r2SCAN meta-GGA predicts that monoclinic Li4ZnIrO6 (space group Cm, #8) has a calculated E_gap of 0.99 eV.
DFT (PBE) predicts that cubic Ba2NiRhO6 (space group Fm-3m, #225) has a maximum local magnetic moment of 1.64 Bohr magnetons, a spontaneous magnetization of 0.45 T, a Fermi-level spin polarization magnitude of 86 % and an E(lowest non-FM order) − E(FM) of 34 meV per magnetic atom.
DFT (PBEsol) gives monoclinic Sr3Pt17Au5 (space group C2/m, #12) a ΔEf of -0.32 eV/atom.
r2SCAN+rVV10 predicts that trigonal ZrMo2O8 (space group P-3m1, #164) has a crystallographic density Dx of 4.07 g cm⁻³ and an atomisation energy per atom of 6.24 eV/atom. As measured, ZrMo2O8 (phase not stated) has a density of 3.9 g/cm³.
r2SCAN meta-GGA gives rhombohedral Ca3EuN2H2 (space group R-3m, #166) (remark: the magnetic order is undecided) a maximum local magnetic moment of 6.35 Bohr magnetons, a spontaneous magnetization of 0.62 T, a Fermi-level spin polarization magnitude of 74 % and an E(lowest non-FM order) − E(FM) of 0.0 meV per magnetic atom.
r2SCAN+rVV10 gives triclinic SrCaBiS4 (space group P-1, #2) a ΔEf of -1.53 eV/atom.
r2SCAN meta-GGA gives monoclinic IrBC3N3 (space group C2/m, #12) (no spin) a crystallographic density Dx of 4.35 g cm⁻³ and an atomisation energy per atom of 6.20 eV/atom.
r2SCAN meta-GGA gives perovskite PbRuO3 (space group Pnma, #62) a net magnetization of 0.40 Bohr magnetons per atom.